First-principles data

compound	space group	case	theory	remark	substitution energy [eV]
Na₄RuH₆	R3̄c, No. 167	substitutional iridium impurity at the ruthenium site, on 1 of 4 sublattice sites	PBEsol	-	0.1
CuAu-type copper indium sulfide	-	substitutional gold impurity at the indium site, on 1 of 8 sublattice sites	r2SCAN+D3(BJ)-ATM	doubtful: it includes the strain energy of another functional's geometry	2.4
Mg₂ZnWO₆	R3, No. 146	substitutional calcium impurity at the magnesium site (site 2 of 2), on 1 of 8 sublattice sites	PBEsol	-	-0.5
ordered In₀.₂₅Ga₀.₇₅P	Amm2, No. 38	substitutional cadmium impurity at the indium site, on 1 of 4 sublattice sites	PET-OMat-S (machine-learned potential)	-	0.7
Sc₃InO₂	Pmmn, No. 59	substitutional germanium impurity at the indium site, on 1 of 4 sublattice sites	PBEsol	-	-0.1
BaTiO3	C2221	Rb substituting for Ba (site 2 of 2), 1 in 6	HSE06	doubtful: it includes the strain energy of another functional's geometry	4.9
Y5Ge3C	P63/mcm	As substituting for Ge, 1 in 12	HSE06	doubtful: it includes the strain energy of another functional's geometry	-1.4
Sc₄BiSb₂	I4̄2d, No. 122	substitutional germanium impurity at the antimony site, on 1 of 8 sublattice sites	r²SCAN	-	0.3